Simulation summary

DFT-HSE06 run on Hf₂TiVO₈ (space group Pmm2), at 1.5 GPa finished: largest spin moment on one atom = 0.988 μB
DFT-HSE06 run on MnC₁₈N₅H₁₆O₄ (space group P1̄), +4.5% strain along [001], no Poisson relaxation finished: largest spin moment on one atom = 3.435 μB
DFT-PBEsol run on TaMnIr₂ (space group P4/mmm), UUD spin structure finished: largest spin moment on one atom = 1.884 μB, density of states within about 0.4 eV of the Fermi level = 0.818 states/eV per atom, spin polarisation near the Fermi level = -10.13 %
r2SCAN+rVV10 run on CoC4N2H4Br2 (space group Cmmm) finished: largest spin moment on one atom = 0.986 μB
HISS run on HfZr2VN4 (space group Cm), -0.75% uniaxial strain along [100] finished: largest spin moment on one atom = 2.029 μB
DFT-PBEsol run on SmAsO₄ (space group I4₁/a), +1.6% equibiaxial strain in (001) finished: largest spin moment on one atom = 4.973 μB, energy relative to the unstrained cell = 4.750 meV/atom, mean in-plane stress, positive in tension = 3.806 GPa
B1WC run on SrFeBi₂O₆ (space group R3), under uniaxial strain of +1% in the [0001] direction finished: largest spin moment on one atom = 4.080 μB
DFT (LDA) run on C12H36Cl12O6S6Tc3 (space group P-1), at 3 GPa finished: largest spin moment on one atom = 2.183 μB